First-principles data

trigonal FeMnSi in P3m1
functional: r2SCAN meta-GGA
⟨ε_2^inter⟩ (800–2500 nm): 27